DFT results

At the one-shot HSE06 on r²SCAN+rVV10 orbitals and geometries level, a polar o-phase (Pca21) ZrO2 (111) film with 5 layers of metal ions and vacuum on both sides (polarization along c, NH substituted for O on both surfaces, 2 per surface per 46 Å² cell) (remark: not checked against measurements; sensitive to the arrangement of H; the k-mesh can miss a band edge) shows an electron affinity of the P− face measured from the bulk EC of 1.83 eV.
At the one-shot HSE06 on r²SCAN+rVV10 orbitals and geometries level, a polar o-phase (Pca21) Hf0.5Zr0.5O2 (111) film with 5 layers of metal ions and vacuum on both sides (polar axis along c, alternating Hf and Zr planes, 4 HF adsorbed per 45 Å² surface cell on each side) (remark: not checked against measurements; some molecules are loosely bound and turn easily; sensitive to the arrangement of H; the k-mesh can miss a band edge) shows a χ (bulk CBM, P⁺ surface) of 1.37 eV.